First-principles data

We ran HISS on the H interstitial paired with an Y substitutional on Zr in ordered Hf0.5Zr0.5O2 in Pc, monoclinic (total spin moment of 0 μB in the 0 charge state and 1 μB in the -1 charge state) (remark: one charge is never the lowest (negative U); such values missed their lab check) and found that its vertical optical transition energy for electron ionization at q = -1 is 1.54 eV.

We ran r2SCAN on a Mg substitutional on Si paired with a B substitutional on C in 4H-SiC in P63mc, hexagonal (on the quasi-cubic site of C and the quasi-cubic site of Si, net spin 1 μB at charge -2 and 0 μB at charge -3) (remark: the pair isn't bound at some charges; one charge would lose its carrier to a band; such energies were too low in their lab check) and found that its vertical optical transition energy for electron ionization at q = -3 is 0.27 eV and its E_em^vert (h⁺ capture, initial q = -3) is 2.34 eV.

We ran r2SCAN on an As substitutional on O in baddeleyite (ZrO2) (O site with Zr coordination number 3 and average bond distance 2.09 Å, supercell moment 0 μB for charge +5, 1 μB for charge +4, metastable atomic arrangement for charge +4) (remark: it has rearranged away from the named sites; one charge is never the lowest (negative U); the host also self-traps holes; such energies were too low in their lab check) and found that its optical ionization energy (vertical) for hole detrapping from charge +5 is 3.02 eV.

When a vacant O site paired with an Y substitutional on Hf in monoclinic HfO2 in P21/c, monoclinic (at the O site with 3 Hf neighbors (average distance 2.08 Å), spin moment 0 μB in the -1 charge state and 1 μB in the -2 charge state) is calculated with HISS (remark: the pair isn't bound at some charges; such values missed their lab check), the vertical optical transition energy for electron ionization at q = -2 is 1.11 eV.

We ran r2SCAN on a vacant N site paired with an As substitutional on N in wurtzite GaN (spin state with total moment 0 μB for defect charge +1 and 1 μB for defect charge 0, metastable form of the defect at charge +1) (remark: such energies were too low in their lab check) and found that its vertical optical transition energy for electron ionization at q = 0 is 1.08 eV and its E_em^vert (h⁺ capture, initial q = 0) is 1.28 eV.

When the H interstitial paired with a vacant Ge site in zincblende Si0.5Ge0.5 in F-43m, cubic (ordered alloy, total magnetic moment 0 μB for q = -1 and 1 μB for q = -2) is calculated with r2SCAN (remark: the same atoms are lower as another defect; the spin is unsure; such energies were too low in their lab check), the vertical optical transition energy for electron ionization at q = -2 is 0.16 eV and the E_em^vert (h⁺ capture, initial q = -2) is 0.62 eV.

When a C substitutional on Si paired with an Al substitutional on Si in beta-Si3N4 (total spin moment of 1 μB in the -2 charge state and 0 μB in the -3 charge state) is calculated with DD-r²SCAN (remark: the pair isn't bound at some charges; such values missed their lab check), the vertical optical transition energy for electron ionization at q = -3 is 3.66 eV and the E_em^vert (h⁺ capture, initial q = -3) is 3.29 eV.

We ran HSE06 on a Hf substitutional on Al in wurtzite AlN in P63mc, hexagonal (total spin moment of 0 μB in the +1 charge state and 1 μB in the 0 charge state) (remark: such energies were too low in their lab check) and found that its vertical optical transition energy for electron ionization at q = 0 is 1.71 eV and its E_em^vert (h⁺ capture, initial q = 0) is 3.89 eV.

We ran DD-r²SCAN on Ge on Si's site in Si2N2O in Cmc21 (net spin 0 μB at charge 0 and 1 μB at charge -1) (remark: one charge is never the lowest (negative U); such values missed their lab check) and found that its vertical optical transition energy for electron ionization at q = -1 is 3.51 eV and its E_em^vert (h⁺ capture, initial q = -1) is 4.54 eV.

We ran DD-r²SCAN on a vacant S site in zincblende ZnS in F-43m, cubic (total spin moment of 1 μB in the -1 charge state and 0 μB in the -2 charge state) (remark: such values missed their lab check) and found that its vertical optical transition energy for electron ionization at q = -2 is 1.15 eV and its E_em^vert (h⁺ capture, initial q = -2) is 2.79 eV.

When a vacant Ga site paired with a Zr substitutional on Ga in β-Ga2O3 in C2/m, monoclinic (Ga sites: CN = 4 to O, d_avg = 1.84 Å, and CN = 4 to O, d_avg = 1.84 Å, M = 2 μB (q = +2), 1 μB (q = +1)) is calculated with r2SCAN (remark: the same atoms are lower as another defect; one charge is never the lowest (negative U); the spin is unsure; the pair isn't bound at some charges; the host also self-traps holes; such energies were too low in their lab check), the optical ionization energy (vertical) for hole detrapping from charge +2 is 2.51 eV.

When a C substitutional on O in wurtzite ZnO in P63mc, hexagonal (total spin moment of 2 μB in the 0 charge state and 1 μB in the -1 charge state) is calculated with HISS (remark: such values missed their lab check), the vertical optical transition energy for electron ionization at q = -1 is 1.48 eV and the E_em^vert (h⁺ capture, initial q = -1) is 1.98 eV.

We ran HSE06 on interstitial O in MgO in Fm-3m (net spin 0 μB at charge 0 and 1 μB at charge -1) (remark: one charge is never the lowest (negative U); such energies were too low in their lab check) and found that its vertical optical transition energy for electron ionization at q = -1 is 4.47 eV and its E_em^vert (h⁺ capture, initial q = -1) is 2.07 eV.

We ran DD-r²SCAN on a Sb substitutional on Al in rhombohedral perovskite LaAlO3 (total spin moment of 1 μB in the +1 charge state and 0 μB in the 0 charge state) (remark: one charge is never the lowest (negative U); such values missed their lab check) and found that its vertical optical transition energy for electron ionization at q = 0 is 3.37 eV and its E_em^vert (h⁺ capture, initial q = 0) is 2.87 eV.

We ran HISS on Bi on Ge's site next to P on Ge's site in diamond-cubic Ge in Fd-3m (net spin 0 μB at charge +2 and 1 μB at charge +1) (remark: one charge is never the lowest (negative U); the pair isn't bound at some charges; such values missed their lab check) and found that its vertical optical transition energy for electron ionization at q = +1 is 0.84 eV and its E_em^vert (h⁺ capture, initial q = +1) is 0.22 eV.

We ran r2SCAN on Rh on Sn's site in rutile SnO2 in P42/mnm (net spin 1 μB at charge 0 and 0 μB at charge -1) (remark: such energies were too low in their lab check) and found that its vertical optical transition energy for electron ionization at q = -1 is 0.74 eV and its E_em^vert (h⁺ capture, initial q = -1) is 1.03 eV.

When a La substitutional on Ca in cubic CaF2 (spin state with total moment 1 μB for defect charge 0 and 0 μB for defect charge -1, metastable form of the defect at charge -1) is calculated with HISS (remark: a lower electronic state was found; such values missed their lab check), the vertical optical transition energy for electron ionization at q = -1 is 1.52 eV and the E_em^vert (h⁺ capture, initial q = -1) is 9.08 eV.

We ran HSE06 on the Ni interstitial in corundum (Al2O3) (total spin moment of 1 μB in the -1 charge state and 0 μB in the -2 charge state) (remark: one charge is never the lowest (negative U); such energies were too low in their lab check) and found that its vertical optical transition energy for electron ionization at q = -2 is 3.14 eV and its E_em^vert (h⁺ capture, initial q = -2) is 4.98 eV.

When Y on In's site in bixbyite In2O3 in Ia-3 (on the In site with 6 O neighbours at a mean 2.19 Å, net spin 1 μB at charge +1 and 0 μB at charge 0) is calculated with HSE06 (remark: the host also self-traps holes; such energies were too low in their lab check), the optical ionization energy (vertical) for hole detrapping from charge +1 is 1.49 eV.

We ran HISS on a vacant Ti site in anatase (TiO2) (spin state with total moment 2 μB for defect charge 0 and 1 μB for defect charge -1, metastable form of the defect at charge -1) (remark: one charge is never the lowest (negative U); such values missed their lab check) and found that its vertical optical transition energy for electron ionization at q = -1 is 3.64 eV.

We ran HISS on Mg on Si's site next to a vacancy of O in α-quartz SiO2 in P3221 (net spin 0 μB at charge 0 and 1 μB at charge -1, in a metastable form at charge -1) (remark: such values missed their lab check) and found that its vertical optical transition energy for electron ionization at q = -1 is 5.84 eV and its E_em^vert (h⁺ capture, initial q = -1) is 3.13 eV.

When interstitial Si in diamond cubic Si in Fd-3m (net spin 0 μB at charge 0 and 1 μB at charge -1) is calculated with HISS (remark: such values missed their lab check), the vertical optical transition energy for electron ionization at q = -1 is 0.13 eV and the E_em^vert (h⁺ capture, initial q = -1) is 1.29 eV.

We ran HISS on a Ti substitutional on Y in C-type Y2O3 (Y site with O coordination number 6 and average bond distance 2.28 Å, supercell moment 1 μB for charge +2, 0 μB for charge +1, metastable atomic arrangement for charge +1) (remark: the host also self-traps holes; such values missed their lab check) and found that its optical ionization energy (vertical) for hole detrapping from charge +2 is 2.45 eV.

We ran HSE06 on Cr on La's site in hexagonal La2O3 in P-3m1 (net spin 5 μB at charge -2 and 4 μB at charge -3) (remark: one charge is never the lowest (negative U); the spin is unsure; it has rearranged away from the named sites; such energies were too low in their lab check) and found that its vertical optical transition energy for electron ionization at q = -3 is 1.41 eV.